Calculated properties

Au2CrO2 [P-3m1] was studied in MS-PBEl (remark: doubtful: the k-mesh, or the interpolation on it, may be too coarse), where its magnetization M equals 0.54 μB per atom.
Within r²SCAN, ZnCoCa2O2Se2 [P3m1, #156] (remark: not the ground state) is found to have a magnetization M of 0.38 μB per atom.
HgMn2Mg3Se6 [P3m1, #156] (same cell size and shape as Mg3Mn2HgS6) was studied in HSE06, where its magnetization M equals 0.83 μB per atom.
Within PBEsol+SOC, Cu2CoPbO4 [P4/mmm, #123] is found to have a magnetization M of 0.22 μB per atom.
Within LDA, GeCu2O4 [Fddd] (-1% biaxial strain in the (110) plane) is found to have a magnetization M of 0.00 μB per atom.
Within PBEsol, MnCdS2 [Pmm2, #25] (remark: not the ground state) is found to have a magnetization M of 1.25 μB per atom.
Within TASK, Co2Pt2Al [C2/m] is found to have a magnetization M of 0.83 μB per atom.
SnMn2Sr2Ge [Imma, #74] was studied in optB88-vdW (remark: not the ground state), where its magnetization M equals 1.18 μB per atom.
Within SCAN, Mg2TiAl [F222] (remark: doubtful: the run may have ended in a false, metastable or unconverged electronic or spin state) is found to have a magnetization M of 0.00 μB per atom.
GaCo2Y3 [P4/mmm, #123] was studied in AM05 (remark: doubtful), where its magnetization M equals 0.15 μB per atom.
Mn3Ge [I4/mmm, #139] ((100) biaxial strain, ε∥ = +1%, ε⊥ = 0) was studied in r²SCAN (remark: not the ground state), where its magnetization M equals 2.28 μB per atom. In the lab, unstrained Mn3Ge (D0_22, I4/mmm) shows a saturation moment per atom of 0.23 μB (298 K, composition Mn3.4Ge).
Cr3Rb3Se2S4 [P1, #1] was studied in MS-B86bl, where its magnetization M equals 0.75 μB per atom.
Within PBEsol, Fe2SnSi3 [I4mm] is found to have a magnetization M of 0.04 μB per atom.
Within HSE06, Ni2AlCu3O6 [C2/m, #12] is found to have a magnetization M of 0.17 μB per atom.
Within HSE06, BaNi3Ag2 [P6/mmm] (on the lattice of BaPt3Ag2) is found to have a magnetization M of 0.32 μB per atom.
SnMn2Te4 [Cmmm, #65] was studied in PBEsol+SOC (remark: not the ground state), where its magnetization M equals 0.00 μB per atom.